Computed values

Task: estimate the r2SCAN+rVV10 result for glassy Al39.1Si5.3O27.8N27.8 (remark: a learned potential made the glass).
Answer: Cahill-Pohl minimum thermal conductivity at 300 K 1.5 W/(m K), Cahill-Pohl minimum thermal conductivity at high temperature 2.2 W/(m K), longitudinal speed of sound 8.98 km/s and transverse speed of sound 5.13 km/s